With r2SCAN+rVV10, we obtain for pyridine adsorbed on β-Si3N4(0001) with 6.0 Cl and 6.0 NH per nm² (non-dissociative adsorption, θ = 0.67 nm⁻²) a shortest nonbonded distance from H of the adsorbed species to Cl of the substrate surface of 2.91 Å. With r2SCAN+rVV10, we obtain for SiH$_{3}$(NiPr$_{2}$) on Si(111) whose top Si atoms each carry one Cl (non-dissociative adsorption, θ = 0.87 nm⁻²) (remark: the gap nearly closes, so it's sensitive to the cell and method) a shortest nonbonded distance from H of the adsorbed species to Cl of the substrate surface of 2.97 Å.